HSE06 ΔSCF on r2SCAN+rVV10 geometries predicts that a surface Al atom (bonded to 3 N, and to N of the adsorbate; 0.1 Å above the adsorbate-free surface's top heavy atom; one of 2 alike) beside intact adsorbed Hf(NEtMe)4 on clean AlN(10-10) surface (coverage = 0.59/nm2) (remark: its lab check passed, but had no case like this; partly dissociated, with a bond stretched by over 18%; its calibration, in a metal, may not carry over; at best metastable, as a reacted form is lower) has a BE(Al 2p3/2) relative to E_vac of the surface prior to adsorption (single-line experimental calibration) of 77.24 eV.